orthorhombic hafnium zirconate in Cmmm, orthorhombic, As<sub>i</sub> center, Δμ<sub>i</sub> = 0 for all elements, relative to the elemental phases / rev-vdW-DF2 with HSE06 band edges (remark: a lower state may be missing; the guest may have taken a host atom's site; not checked against measurements) / formation energy with Fermi level in mid gap 3.46 eV / most stable charge with Fermi level in mid gap 3 e
orthorhombic silicon carbodiimide nitride in Aea2, orthorhombic, P<sub>N</sub> center, Wyckoff position 8b, coordinated by 1 C at an average distance of 1.21 Å, chemical potentials referenced to the elemental phases (Δμ<sub>i</sub> = 0) / r2SCAN with HSE06 band edges (remark: not converged with the cell's size; not checked against measurements) / formation energy with Fermi level in mid gap 2.63 eV / most stable charge with Fermi level in mid gap 0.00 e
3C-carborundum, Y<sub>C</sub> center, Δμ<sub>i</sub> = 0 for all elements, relative to the elemental phases / r2SCAN with HSE06 band edges (remark: not converged with the cell's size; not checked against measurements) / formation energy with Fermi level in mid gap 8.94 eV / most stable charge with Fermi level in mid gap 2 e
monoclinic zirconium oxide in P2<sub>1</sub>/c, monoclinic, Mn<sub>i</sub> center, Δμ<sub>i</sub> = 0 for all elements, relative to the elemental phases / r2SCAN with HSE06 band edges (remark: a lower state may be missing; not checked against measurements) / formation energy with Fermi level in mid gap 0.34 eV / most stable charge with Fermi level in mid gap 2 e